ordered Mg0.625Zn0.375O (space group Pm), neutral O-site vacancy (site 2 of 8), 32-atom host supercell by sX-LDA → calculated widest DOS gap near the Fermi level EF 2.429 eV, calculated HOMO-LUMO gap 2.429 eV
Pt3Sn4 (space group C2/m), (001) surface, 10.8 Å thick layer by r2SCAN → specific surface energy 0.8 J/m^2
Hf5RhSb2 (space group I4/mcm) by r2SCAN+D3(BJ) → electronic density of states near the Fermi level (within about 0.4 eV) 0.892 states/eV per atom
2H-MoSSe, 2D form, 1L by rev-vdW-DF2 (remark: doubtful) → CBM depth below vacuum 4.6 eV
CaPtSi (space group Pnma), (010) surface, 8.7 Å film by rev-vdW-DF2 → electronic density of states near the Fermi level (within about 0.2 eV) 0.482 states/eV per atom
CrCu2Se4 (space group I-42m), neutral Cr antisite on the Cu site, 35-atom host supercell by LDA → net μ_spin per cell 1 Bohr magnetons, largest local spin magnetic moment μ_spin 2.009 Bohr magnetons
Pd5Se8 (space group I-4m2) by N12 → electronic density of states near the Fermi level (within about 0.4 eV) 0.490 states/eV per atom
Bi2Cd (space group I4122), In substituting for Cd, site fraction 1/8 by r2SCAN → a 8.927 Å, lattice parameter c 5.322 Å, mean distance between the dopant and its 4 nearest neighbours 3.051 Å, relative change in volume per atom 0.980 %
CdK2SiTe4, thin (100)-oriented layer, thickness: approx. 13 Å, indexing: ordered cell, substitution: S for outermost Te by HSE12s → calculated minimum direct band gap 2.432 eV
Ga5RhZr3 (space group P-62m), (10-10) surface, 22.9 Å thick layer by HSE06 → workfunction 3.6 eV
C12Ca (space group P6/mmm), 2D form, 1L by r2SCAN+D3(BJ) → electronic density of states near the Fermi level (within about 0.2 eV) 0.185 states/eV per atom
PuTe2 (space group P4/nmm), (101) surface, 7.8 Å film by LDA → specific surface energy 0.7 J/m^2
Cs2Pt3Se4 (space group Fmmm), Br substituting for Se, site fraction 1/16 by r2SCAN → a 6.669 Å, lattice parameter b 11.41 Å, lattice parameter c 14.31 Å, mean distance between the dopant and its 3 nearest neighbours 2.926 Å, relative change in volume per atom 1.071 %
AsPt5Zn (space group P4/mmm), neutral Zn antisite on the As site, 28-atom host supercell by HISS → electronic density of states near the Fermi level (within about 0.4 eV) 0.434 states/eV per atom
Ir3Si5Y2 (space group C2/c), Pb substituting for Si (site 1 of 3), site fraction 1/20 by optB88-vdW → electronic density of states near the Fermi level (within about 0.4 eV) 0.342 states/eV per atom
NiRb2Sb2 (space group Cmcm) by r2SCAN → volume 34 A^3/atom
La6Pd12PtZn4 (space group Im-3m), far pair by HISS (remark: doubtful: it includes the strain energy of another functional's geometry) → pair association energy (negative favors association) 0.009 eV
Ni2YZn3 (space group P6/mmm), Sr substituting for Y, site fraction 1/6 by r2SCAN → a 5.147 Å, lattice parameter c 3.988 Å, mean distance between the dopant and its 18 nearest neighbours 3.205 Å, relative change in volume per atom 1.395 %
Mg5Rh6Si (space group Cmmm) by SevenNet-0 (machine-learned potential) → compression modulus 158 GPa
AuF4Sr (space group I4/mcm), Se substituting for F, site fraction 1/16 by r2SCAN → electronic density of states near the Fermi level (within about 0.4 eV) 0.362 states/eV per atom
delafossite CuLaO2 (space group R-3m), W substituting for La, site fraction 1/8 by r2SCAN → a 3.787 Å, lattice parameter c 16.79 Å, mean distance between the dopant and its 6 nearest neighbours 2.186 Å, relative change in volume per atom -3.994 %
AsP (space group P3m1), 2D form, 4L by v2-sregTM (remark: doubtful: the smearing may have much effect on the result) → CBM depth below vacuum 5.3 eV
NaBTiO4 (space group I-4), (100) surface, 4.9 Å film by PBEsol → ionization potential (IP) 5.6 eV
CaCd2Cu9 (space group P4/mbm), (100) surface, 8.3 Å thick layer by r2SCAN+SOC (remark: doubtful: it includes the strain energy of another functional's geometry) → specific surface energy 1.4 J/m^2